Simulation summary

Formula, Space group, System, Functional, Median free path ℓ of the phonons that carry heat [nm], Median v_g (heat carriers) [km/s], Thermal-conductivity-weighted median phonon lifetime [ps]
Ba2InGaS5, "Cmc21, #36", for T = 300 K, r²SCAN+rVV10, 13, 2.1, 6.2
AgBiO2, P21/m, at 300 K, r²SCAN+rVV10, 20, 1.7, 12